* β-Si3N4(0001) with 6.0 NH2 and 6.0 NH per nm², band of the bend of NH bonded to two Si (the 4th highest in wavenumber of 4 such; one mode per cell) at the reacting site after the step N-H* + Si(nPr)Cl3 → N-Si(nPr)Cl2* + HCl, 1.5 nm² cell: DFT (PBEsol) (remark: not checked against measurements; the product may have lower forms; rough, from few k-points) per-cell infrared absorption intensity summed over x and y in the surface plane 87 km/mol
* α-cristobalite SiO2(101) with 4.9 single silanols per nm², band of the O-H stretch of OH bonded to Si (2 modes per cell) at the reacting site before the step Hf-O-H* + HfCl4 → Hf-O-HfCl3* + HCl (earlier: HfCl4 binds at O-H and loses Cl as HCl, then H2O replaces the grafted group's Cl with OH, releasing HCl (three times)), 1.6 nm² cell: rev-vdW-DF2 (remark: not checked against measurements) IR intensity per cell with the field normal to the surface 7.5 km/mol
* Si(100)-2×1 saturated with one NH2 and one H per dimer (NH2 groups aligned on one side of the row), band of the symmetric N-H stretch of NH2 bonded to Si (one mode per cell) at the reacting site after the step N-H* + SiMe3(NMe2) → N-SiMe3* + HNMe2, A_cell = 1.2 nm²: rev-vdW-DF2 (remark: not checked against measurements; the product may have lower forms) IR intensity per cell with the field normal to the surface 1.3 km/mol
* α-Al2O3(0001) (hydroxylated, bridging OH: 15.3 nm⁻²), band of the bend of OH bonded to two Al (one mode per cell) at the reacting site before the step O-MoF5* + H2O → O-MoF4(OH)* + HF (earlier: MoF6 binds at O-H and loses F as HF), A_cell = 1.4 nm²: rev-vdW-DF2 (remark: not checked against measurements; less sure, as it couples to atoms that were held) IR intensity per cell with the field normal to the surface 0.0 km/mol
* hydroxylated monoclinic HfO2(-111), with 2.3 terminal OH and 2.3 bridging OH per nm², band of the bend of OH bonded to two Hf (the 2nd highest in wavenumber of 5 such; one mode per cell) at the reacting site after the step O-HfCl3* + H2O → O-HfCl2(OH)* + HCl (earlier: HfCl4 binds at O-H and loses Cl as HCl), 1.3 nm² cell: r2SCAN+rVV10 (remark: not checked against measurements; the product may have lower forms) IR intensity per cell with the field normal to the surface 75 km/mol
* AlN(10-10) surface with each top-layer Al capped by one NH2 and each top-layer N by one H, band of the Al-N stretch of NH2 bonded to Al (mixed with the motion of the slab's own bonds; one mode per cell) at the reacting site after the step N-H* + HfCl4 → N-HfCl3* + HCl, A_cell = 0.9 nm²: DFT (PBEsol) (remark: not checked against measurements; the product may have lower forms; rough, from few k-points) per-cell infrared absorption intensity summed over x and y in the surface plane 50 km/mol
* Ge(100)-(2×1), with one H on each dimer atom, band of the antisymmetric Hf-Cl stretch of Cl bonded to Hf (2 modes per cell) at the reacting site after the step Ge-H* + HfCl4 → Ge-HfCl3* + HCl, 1.3 nm² cell: DFT (PBEsol) (remark: not checked against measurements; the product may have lower forms; rough, from few k-points) per-cell infrared absorption intensity summed over x and y in the surface plane 160 km/mol